{"formula": "Hf2N2IBr", "case": "sheet, two layers, parallel, I over Hf", "xc": "r2SCAN+rVV10", "remark": "doubtful", "ionization potential (IP) [eV]": 5.63}
{"formula": "ScSbSeTe2", "case": "2D slab, two layers, turned 180°, Se over Sc", "xc": "PBE+D3(BJ)", "remark": "doubtful", "ionization potential (IP) [eV]": 5.63}
{"formula": "boron monophosphide", "case": "2D slab, two layers, parallel, B over a hollow", "xc": "HSE", "remark": "doubtful", "ionization potential (IP) [eV]": 5.27}
{"formula": "GaInTe2", "case": "2D slab, two layers, turned 180°, Te over Te", "xc": "PBE+D4", "remark": "doubtful", "ionization potential (IP) [eV]": 5.06}
{"formula": "Ga2SeS", "case": "sheet", "xc": "LDA", "remark": "doubtful", "ionization potential (IP) [eV]": 5.91}
{"formula": "GaInS2", "case": "2D slab, two layers, turned 180°, S over a hollow", "xc": "LDA", "remark": "doubtful", "ionization potential (IP) [eV]": 6.38}
{"formula": "vanadium(IV) telluride", "case": "2D slab", "xc": "HSE", "ionization potential (IP) [eV]": 5.23}
{"formula": "molybdenum(IV) telluride", "case": "2D slab, two layers, turned 180°, Te over a hollow", "xc": "HSE06@PBE", "ionization potential (IP) [eV]": 4.95}
{"formula": "CrPCl", "case": "sheet", "xc": "rev-vdW-DF2", "remark": "doubtful", "ionization potential (IP) [eV]": 6.41}
{"formula": "AsSbSe2Te", "case": "2D slab", "xc": "HSE06@PBE", "remark": "doubtful", "ionization potential (IP) [eV]": 5.66}
{"formula": "cadmium(II) fluoride", "case": "2D slab, two layers, turned 180°, F over Cd", "xc": "LDA", "remark": "doubtful", "ionization potential (IP) [eV]": 8.82}
{"formula": "ZrAsBr", "case": "2D slab, two layers, turned 180°, As over Br", "xc": "r²SCAN", "remark": "doubtful", "ionization potential (IP) [eV]": 4.85}
{"formula": "GaInSSe", "case": "2D slab", "xc": "vdW-DF2", "remark": "doubtful", "ionization potential (IP) [eV]": 6.15}
{"formula": "Bi2Se2Te", "case": "2D slab, two layers, turned 180°, Se over Se", "xc": "PBE+D3(BJ)", "ionization potential (IP) [eV]": 5.65}
{"formula": "HfSeTe", "case": "2D slab", "xc": "vdW-DF2", "remark": "doubtful", "ionization potential (IP) [eV]": 5.33}
{"formula": "GaSe", "case": "sheet, two layers, turned 180°, Se over Ga", "xc": "HSE", "ionization potential (IP) [eV]": 5.94}
{"formula": "indium(II) telluride", "case": "2D slab, two layers, turned 180°, Te over In", "xc": "HSE06@PBE", "ionization potential (IP) [eV]": 5.31}
{"formula": "cadmium(II) chloride", "case": "2D slab, two layers, parallel, Cl over Cd", "xc": "PBEsol+D3", "ionization potential (IP) [eV]": 8.04}
{"formula": "GeSb2Se4", "case": "2D slab", "xc": "r²SCAN", "remark": "doubtful", "ionization potential (IP) [eV]": 5.83}
{"formula": "MoS2", "case": "sheet, two layers, turned 180°, S over S", "xc": "LDA", "ionization potential (IP) [eV]": 5.72}
{"formula": "WSeTe", "case": "2D slab, two layers, turned 180°, Se over a hollow", "xc": "LDA", "remark": "doubtful", "ionization potential (IP) [eV]": 4.21}
{"formula": "platinum ditelluride", "case": "2D slab, two layers, parallel, Te over Te", "xc": "LDA", "ionization potential (IP) [eV]": 4.72}
{"formula": "GaS", "case": "sheet, two layers, parallel, S over S", "xc": "revPBE+D3(BJ)", "ionization potential (IP) [eV]": 5.84}
{"formula": "tungsten disulphide", "case": "2D slab, two layers, turned 180°, S over W", "xc": "HSE", "ionization potential (IP) [eV]": 5.69}
{"formula": "MoSTe", "case": "2D slab, two layers, parallel, Te over a hollow", "xc": "HSE", "remark": "doubtful", "ionization potential (IP) [eV]": 6.22}
{"formula": "Bi2MnTe4", "case": "2D slab, two layers, parallel, Te over a deeper Te", "xc": "LDA", "ionization potential (IP) [eV]": 4.79}
{"formula": "zirconium(IV) sulfide", "case": "2D slab, two layers, turned 180°, S over Zr", "xc": "r2SCAN+rVV10", "ionization potential (IP) [eV]": 6.72}
{"formula": "zirconium nitride bromide", "case": "2D slab, two layers, turned 180°, Br over Br", "xc": "LDA", "ionization potential (IP) [eV]": 6.45}
{"formula": "Cr2Se2Te", "case": "2D slab", "xc": "rev-vdW-DF2", "remark": "doubtful", "ionization potential (IP) [eV]": 5.38}
{"formula": "cobalt dichloride", "case": "2D slab, two layers, parallel, Cl over Co", "xc": "GGA-PBEsol", "ionization potential (IP) [eV]": 5.74}
{"formula": "SnSSe", "case": "2D slab", "xc": "r2SCAN+D3(BJ)", "remark": "doubtful", "ionization potential (IP) [eV]": 6.65}
{"formula": "SnSb2Te4", "case": "2D slab", "xc": "GGA-PBE", "ionization potential (IP) [eV]": 4.90}